DFT results

crystal & symmetry & system & theory & remark & result \\
\hline
an isolated pair of neutral Sc and Sr atoms & - & lowest electronic state found, classical scattering by the repulsive part of the potential, by centre-of-mass energy & scalar-relativistic r²SCAN & not checked against measurements & MTCS at 100 eV 4.28 Å²; MTCS at 300 eV 2.54 Å²; MTCS at 1000 eV 1.28 Å²; MTCS at 3000 eV 0.615 Å² \\
CoAl & Pm$\bar{3}$m, #221 & anti-phase boundary on the (110) plane, displacement vector 1/2[1$\bar{1}$1], after lateral sliding from the ideal structure, 2% in-plane biaxial tensile strain & LDA on r²SCAN geometries & the same calculation in r2SCAN missed its lab check & planar fault energy 1130 mJ/m² \\
a-In–Ga–Zn–O with cation ratio In:Ga:Zn = 10:1:1 & - & O atom (bonded to 4 In; 3.30 Å from the defect) at an O vacancy (charge +2; the missing O was bonded to 2 In and 1 Zn; nearest metals In at 2.1 Å, Zn at 2.2 Å, In at 2.6 Å, In at 3.3 Å and In at 3.4 Å) & r2SCAN & not checked against measurements; a learned potential made the glass; without the cell's charged background, about 0.2 eV higher per unit of positive charge; with the core hole its sign may differ & O 1s XPS binding energy shift (initial-state approximation) referenced to the mean of all O sites in the defect-free film 0.19 eV; O 1s binding energy shift without final-state effects, relative to the same atom in the absence of the defect 0.01 eV \\
gaseous Cu(NEtMe) & - & name: (ethylmethylamido)copper & CCSD(T)//ωB97X-D3(BJ) & not checked against measurements & vertical ionization energy 6.99 eV; adiabatic ionization energy (AIE) 6.72 eV; vertical electron affinity EA_v 0.76 eV; adiabatic electron affinity (EA_a) 0.82 eV; vertical detachment energy (VDE) of the anion 0.94 eV \\
Ga-doped orthorhombic Pbcn HfO$_2$ with 18.8% of cation sites doped and charge-compensating O vacancies on 4.69% of O sites & - & fully relaxed, single Hf$_{26}$Ga$_6$O$_{61}$ SQS & r²SCAN+rVV10 & - & volume per cation site 35.44 Å^3 \\
clean (110) facet of W & - & reaction SiH2(NEt2)2 → SiH(NEt2)2* + H* (SiH2(NEt2)2 = bis(diethylamino)silane) at a full inhibitor layer of (dimethylamino)trimethylsilane (bound by SiMe3(NMe2) → SiC5H14N* + ½ H2; 2.0 per nm²), surface cell area 1.48 nm² & r²SCAN+rVV10 & not checked against measurements; the inhibitors move aside, over an unknown barrier; the top may be a constrained point on the way into the layer & TS energy relative to separated reactants -0.05 eV; E$_{TS}$(inhibited) − E$_{TS}$(uninhibited), each at its best site 3.90 eV \\
a free-standing (111) film of 5 cation layers cut from polar orthorhombic (Pca21) HfO2 & - & polar axis c, with 1 × (F⁻ added on the positive face and O replaced by F on the negative face) per 45 Å² cell & one-shot HSE06 on r²SCAN+rVV10 orbitals and geometries & not checked against measurements & γ$_{surf}$ (mean of both faces, relative to the crystal and free HF and H2O at 0 K) 0.8 J m-2; E$_{rel}$ w.r.t. bulk monoclinic P21/c, HF(g) and H$_2$O(g) at 0 K 292.3 meV per cation; parent-crystal ΔE vs. bulk monoclinic (P21/c) 71.9 meV per cation; reaction energy per pair of surface charges added to the bare film, consuming HF and releasing H$_2$O (negative = favorable) -3.199 eV; ionisation potential shift relative to the clean slab (measured from the bulk valence band maximum, averaged over the two faces) 0.21 eV \\
the gas-phase reaction Ru(CH2CHCH2)2(cod) → RuH(CH2CHCH2)(cod) + CH2CCH2 & - & cod: 1,5-cyclooctadiene & ωB97M-V & a bond opens before this saddle, over an unknown barrier & magnitude of the imaginary vibrational wavenumber at the saddle point 338 cm-1; length of the breaking C-H bond in the transition state 1.714 Å; length of the breaking Ru-C bond in the transition state 2.134 Å; Ru-H bond length in the transition state (forming bond) 1.585 Å \\
Mo(110) with half a monolayer of O adsorbed at three-fold hollows in a (2×1) pattern & - & C atom (bonded to 3 H and N; one of 8 alike) of intact adsorbed Sn(NMe2)4, surface coverage 0.89 nm⁻² & RPBE ΔSCF on r²SCAN+rVV10 geometries & its lab check passed, but had no case like this; the hole is probably overscreened in this small cell; a charge-transfer final state, so the main line may lie higher & C 1s XPS peak position on a Fermi-referenced binding-energy scale calibrated with one measured line 285.90 eV \\
clean (111) facet of Cu & - & reaction [C4H10O3P]* + MoO2Cl2 → Cl* + [C4H10O3P]MoO2Cl* at a full inhibitor layer of butylphosphonic acid (bound by BuPO3H2 → PC4H10O3* + ½ H2; 5.4 per nm²), surface cell area 1.48 nm², p = 10 Pa & transition-state theory on r²SCAN+rVV10 & not checked against measurements; a chelated product may be lower; a higher saddle may lie on the way; from a constrained structure, not a true saddle; the product can fall back, so it assumes a further step that takes 1 s; the top may be a constrained point on the way into the layer; with estimated vibrations & lg(r$_{net}$ / s⁻¹) per site, competing pathways excluded, T = 250 °C -10.2; lg(r$_{net}$ / s⁻¹) per site, competing pathways excluded, T = 400 °C -10.8; lg(r$_{net}$ / s⁻¹) per site, competing pathways excluded, T = 550 °C -11.2 \\
α-Ti & - & $\mathrm{Hf_{Ti}}$ & PBEsol & this method missed its lab check & defect relaxation volume 5.0 Å^3; strain derivative of the formation energy under tensile biaxial strain in the (001) plane -47 meV/%; formation energy change per unit tensile strain under [100] uniaxial stress -13 meV/% \\
the gas-phase protolysis SiH3N(CH3)2 + HI → SiH3I + HN(CH3)2 & - & - & CCSD(T)//ωB97X-D3(BJ) & the same calculation in ωB97M-V missed its lab check on activation energies; its basis overbinds saddles with such heavy atoms, so the barrier is probably too low & singlet TS enthalpy at 298 K with respect to the isolated reactants (step 2 of 2) -19.8 kJ mol⁻¹ \\
aluminum- and cerium-doped Pca2_1 HfO$_2$ with the two dopants on 6.25% and 3.12% of the cation sites respectively and 1.56% of the O sites vacant for charge compensation & - & fully relaxed, single Hf$_{29}$Al$_2$CeO$_{63}$ SQS & r²SCAN+rVV10 & - & volume per cation site 32.98 Å^3; avg. polar displacement of anions vs. ideal fluorite lattice sites 0.249 Å \\
a shorted capacitor of polar (Pca21) ZrO2 (001) between NiAl(110) electrodes & - & 8 cation planes thick, CsCl-type NiAl strained to fit the film, abrupt single-domain model, polarization counted from cubic fluorite & r²SCAN+rVV10 & not checked against measurements; the electrode is strained by up to 7.8%; an electrode reconstructed & out-of-plane E-field in the film (negative if depolarizing) -2.3 MV/cm \\
Si at the fcc Ir Σ5 (310)[001] symmetric tilt GB & - & segregation site: most open Ir, boundary area per solute atom = 0.94 nm² & r2SCAN & this method missed its lab check & ΔE$_{seg}$ (bulk Ir substitutional reference, negative = exothermic segregation) -0.06 eV \\
InGaZnO4 & P2/m & Sn on In's site next to a vacancy of Ga, with its cations ordered, in its lowest form at each charge & HSE06 & not checked against measurements & relaxation volume of the defect with charge -1, electron chemical potential at the VBM 3.7 Å^3; relaxation volume of the defect with charge -1, electron chemical potential at the CBM 0.0 Å^3 \\
Pt in place of one Si atom 4.9 Å below the Ni/Si-terminated NiSi(111) surface & - & axes b < a < c & rev-vdW-DF2 & - & vertical position of Pt above the clean surface's outermost atoms -4.71 Å; off-site relaxation distance of platinum 0.26 Å; shortest Pt–Si distance 2.45 Å; shortest Pt–Ni distance 2.54 Å; Bader net atomic charge Q(Pt) -0.72 e; maximum host-atom displacement 0.48 Å \\
CaPdCd & Pnma, #62 & r²SCAN geometry, b < a < c setting & r²SCAN + SOC & - & ρ₀λ product along a (constant mean free path approximation) 17.3 ×10⁻¹⁶ Ω m²; ρλ along the b axis at constant λ 14.5 ×10⁻¹⁶ Ω m²; ρ₀λ product along c (constant mean free path approximation) 15.6 ×10⁻¹⁶ Ω m²; resistivity times electron mean free path (same λ for all states, from the directional mean of the conductivity) 15.7 ×10⁻¹⁶ Ω m² \\
aqueous cleavage of the Si-O bond of SiH3-OSiH3 (a cluster model of hydrogen silsesquioxane) by acid hydrolysis with H3O⁺ & - & microsolvated by 3 extra waters, 1 mol/L etchant, associative route & DLPNO-CCSD(T)/CBS//B3LYP-D4 plus ωB97M-V/SMD solvation & this method missed its lab check; no saddle was found, so a constrained structure stands in for it; in ωB97M-V/SMD it lies below a neighboring minimum, so is no barrier from that side; probably too high, as the hydronium must stay beside the bond & ΔG of TS1 for Si-O bond formation at 25 °C with respect to the separate reactants 70.5 kJ mol⁻¹ \\
Y$_3$AlC$_3$ & Pmma, #51 & r²SCAN geometry, b < a < c setting & LAK & without dispersion, so weakly bound layers or chains may lie too far apart & ballistic conductance per unit area across the (001) plane 0.197 ×10¹⁵ S/m²; ballistic conductance per unit area across the (100) plane 0.310 ×10¹⁵ S/m²; ballistic conductance per unit area across the (010) plane 0.314 ×10¹⁵ S/m²; ballistic conductance per unit area across the (110) plane 0.352 ×10¹⁵ S/m²; ballistic conductance per unit area across the (101) plane 0.294 ×10¹⁵ S/m²; ballistic conductance per unit area across the (011) plane 0.306 ×10¹⁵ S/m² \\
unpassivated Co(0001) surface & - & reaction HfCl4 → HfCl3* + Cl* (dissociative adsorption), 0.84 nm² supercell & rev-vdW-DF2//r²SCAN+rVV10 & not checked against measurements & E$_{ads}$ of the unreacted molecule (negative = bound) -1.85 eV; reaction energy relative to the separated reactants -1.85 eV \\
InAs & F$\bar{4}$3m, #216 & 1/2[1$\bar{1}$0](111) slip, shuffle-set slip, ε$_{zz}$ = −3% (z along the slip-plane normal), with the work term for the corresponding constant stress & r2SCAN & - & Burgers vector magnitude of the slip 4.320 Å \\
fluorinated (0001)-oriented alpha-phase Al$_2$O$_3$, fluorine areal density 15.3×10¹⁴ cm⁻² & - & ligand transfer F* + HCl → Cl* + HF, which hands Cl to a top Al atom (originally bonded to 3 O and 3 F), 1.37 nm² supercell & RPBE//r²SCAN+rVV10 & not checked against measurements & adsorption energy E$_{ads}$ prior to reaction, with negative values for exothermic adsorption 0.05 eV; ΔE (separated reactants → separated products) 1.30 eV; ΔE$_{rxn}$ (separated reactants → adsorbed products, before desorption) 1.35 eV; energy of the desorbed gaseous product relative to its adsorbed state -0.06 eV \\
Al(Me-amd)(C$_2$H$_5$)$_2$(ads) → Al(C$_2$H$_5$)$_2$(ads) + Me-amd(ads) on NiAl(110) (Al/Ni-terminated) & - & Me-amd: N,N'-dimethylacetamidinate & harmonic transition-state theory on RPBE//rev-vdW-DF2 & - & log10 of the backward rate constant in site⁻¹ s⁻¹ at 300 °C and unit coverages 5.3; log10 of the reaction probability per incident gas molecule at 300 °C -16.1 \\